Calculated properties

Calculations on PdPt₃Sn₈ in Pm3̄m with AM05 yield an optical reflectance for 589 nm light of 60.24 %, an optical extinction coefficient at a wavelength of 589 nm of 3.751 and an optical extinction coefficient at a wavelength of 193 nm of 2.214. With r2SCAN, we obtain for Ta₂NbVC₃ in Cm (in the Ta₂HfVC₃ lattice) an optical reflectance for 589 nm light of 52.98 %, a refractive index at 589 nm of 3.675, an optical extinction coefficient at a wavelength of 589 nm of 3.067, a refractive index at 193 nm of 2.081 and an optical extinction coefficient at a wavelength of 193 nm of 2.189.